Task: estimate the DFT (LDA) result for perovskite SrTiO₃ with 3 Sr replaced by Ba in a supercell of 4 formula units (lowest arrangement found, (110) film at +2% biaxial strain, space group Pm, pseudocubic axes a ≤ b) (remark: not checked against measurements; for one orientation of the dopants; the cell is polar, so this may be a frozen ferroelectric's response; omits the quantum motion that keeps real SrTiO3 non-polar; includes local shifts around the defects).
Answer: point-charge polarization with formal ionic charges 23.9 μC cm⁻²

Task: estimate the DFT-r2SCAN result for an In atom (bonded to 6 O; 2.60 Å from the defect) at interstitial H (charge -1; as a hydroxyl; nearest metals In at 2.6 Å, In at 2.6 Å, Zn at 2.7 Å, In at 2.7 Å and Zn at 2.7 Å) in amorphous indium-zinc oxide (1:1 In:Zn) (remark: such values missed their lab check, which had only other elements; a learned potential made the glass; the structure isn't a minimum in HSE06; it may ionize in a larger cell; metals trap two of the electrons, and in HSE06 such forms are almost never as stable as charge +1; includes a lasting rearrangement of the glass).
Answer: indium-115 quadrupolar coupling C_Q 104 MHz and EFG asymmetry parameter η 0.87

Q: What does HSE06 ΔSCF on r²SCAN+rVV10 geometries give for a surface O atom (bonded to H and 2 Al, and to Hf of the adsorbate; donating an H bond to N; level with the adsorbate-free surface's top heavy atom) beside the adsorbed product of the step O-H* + O-Hf(NEtMe)3* → (O)2Hf(NEtMe)2* + HNEtMe (earlier: Hf(NEtMe)4 binds at O-H and loses NEtMe as HNEtMe) on hydroxylated α-Al₂O₃ (0001) facet with bridge-bonded OH at a surface concentration of 15.3/nm² (coverage 0.73 per nm²) (remark: its lab check passed, but had no case like this; the product may have lower forms)?
A: The EB(O 1s) (adsorbate-free surface E_vac = 0, calibrated to one experimental line) is 535.85 eV and the O 1s core-level shift with respect to the substrate line is 1.69 eV.

Task: estimate the DFT-r2SCAN result for an O atom (neighbours Ga at 1.81 Å (which has 4 O), Zn at 1.97 Å (4 O), In at 2.15 Å (5 O); 2.81 Å from the defect) at an O vacancy (charge +1; the missing O was bonded to 2 In and 1 Ga; nearest metals Ga at 1.3 Å, In at 1.9 Å, In at 2.7 Å, Ga at 3.3 Å and Zn at 3.6 Å) in amorphous InGaZnO₄ with a low mass density of 5.53 g cm⁻³ (remark: a learned potential made the glass; this form is never the stable one in HSE06).
Answer: local s spin magnetization inside the PAW sphere 0.003 electrons and p contribution to the atom's net spin in its projector augmented-wave (PAW) sphere 0.052 electrons

Task: estimate the DFT-r2SCAN result for a Ga atom (bonded to 4 O; 3.66 Å from the defect) at interstitial H (charge +1; as a hydroxyl; nearest metals In at 2.4 Å, In at 2.5 Å, Ga at 2.6 Å, In at 2.8 Å and In at 3.0 Å) in amorphous mixed oxide of indium, gallium and zinc in the atomic proportions 2:1:1 (remark: such values missed their lab check; a learned potential made the glass).
Answer: ⁷¹Ga C_Q 21.6 MHz and EFG asymmetry parameter η 0.43

Q: What does DFT-PBEsol give for the band of the rock of NH2 bonded to Mo (one mode per cell) at the reacting site after the step N-MoF5* + NH3 → N-MoF4(NH2)* + HF (earlier: MoF6 binds at N-H and loses F as HF; one surface proton had also moved) on β-Si3N4(0001) with 6.0 NH2 and 6.0 NH per nm² (1.5 nm² cell) (remark: not checked against measurements; the product may have lower forms; rough, from few k-points)?
A: The total in-plane IR intensity per cell (both components added) is 3.3 km/mol.

Task: estimate the B2GP-PLYP-D3(BJ)//ωB97X-D3(BJ) result for the gas-phase dissociation Hf(MeCp)2Me → Hf(MeCp)2 + CH3 (remark: not checked against measurements; a ground state's spin is unsure).
Answer: BDE(0 K) 3.28 eV

Q: What does ωB97M-V without VV10//ωB97X-D3(BJ) give for gaseous HSCH2CH2SH (name: 1,2-ethanedithiol)?
A: The dipole moment is 1.15 D.

Task: estimate the B2GP-PLYP-D3(BJ)//ωB97X-D3(BJ) result for the gas-phase ion-pair dissociation e⁻ + TaHCl → TaCl⁺ + H⁻ + e⁻ (remark: not checked against measurements; a ground state's spin is unsure).
Answer: 0 K thermochemical limit for the reaction 9.74 eV

Task: estimate the ωB97M(2)//PBE0-D3(BJ) result for the gas-phase reaction Lu(NMe2)3 → LuH(NMe2)2 + MeN=CH2 (remark: not checked against measurements).
Answer: heat of reaction at 298 K (ΔH, negative if exothermic) 183.6 kJ/mol

Q: What does ωB97M-V//ωB97X-D3(BJ) give for the Br + H⁺ dissociation channel of gas-phase HBr⁺ (remark: not checked against measurements)?
A: The reaction energy for dissociation at 0 K is 5.61 eV.

Task: estimate the HSE06 on r²SCAN+rVV10 geometries result for lithium- and gallium-codoped wurtzite ZnO, with 4.17% and 4.17% of cation sites occupied, respectively (stress-free, one quasi-random Zn44Li2Ga2O48 cell, uniform polarization reversal through the layered hexagonal structure).
Answer: calculated energy gap (at the transition state) 2.62 eV

Task: estimate the r²SCAN+rVV10//rev-vdW-DF2 result for Al(N(CH3)2)Br adsorbed on Al-terminated Al3Ti(110) (remark: the same calculation in rev-vdW-DF2 missed its lab check).
Answer: formation energy (reference states: Al(s), HBr(g), CH₄(g), NH₃(g), H₂(g)) -1.33 eV

Task: estimate the PBEsol on r²SCAN geometries result for the model's only Hf atom bonded to six O and one N in the amorphous HfO2 in a stack of amorphous HfO2 between TiN(001) electrodes with 5.2 more O per nm² (remark: atoms' shifts narrowly missed their lab check; one small model of the interface; the stack has a lower, rebuilt form; the shift's zero is unsure by a few tenths of an eV; the frozen core made Hf's shifts 21% too large in test molecules).
Answer: initial-state Hf 4f binding-energy shift (relative to the mean line 3 to 5.5 Å from the metal in the amorphous HfO2) -0.29 eV

Q: What does rev-vdW-DF2 on r²SCAN+rVV10 geometries give for the reaction Si-O + HCl → Si-Cl + H-O of one molecule with one Si-O bond in SiO₂ glass with six Si atoms per OH group (represented by Si₃₆O₇₅H₆) (at one 1.64 Å bond picked for a low transition state, with the attacked Si bonded to 4 O, and the leaving O to 2 Si at an angle of 125° to the bond) (remark: not checked against measurements; the glass is a bond-switching model)?
A: The reactant complex energy with respect to the isolated molecule and the empty glass is -0.47 eV.

Task: estimate the DFT-HSE06 result for Al in an interstitial position in hafnium silicate (HfSiO₄) [I4₁/amd, no. 141] (with the pure elements as reservoirs) (remark: a lower state may be missing; not checked against measurements).
Answer: defect formation energy with EF halfway between the VBM and CBM 1.25 eV, stable charge state q at midgap EF 3 e, E_form at the VBM (q = +3) -9.58 eV and E_form at the VBM (q = +1) 0.07 eV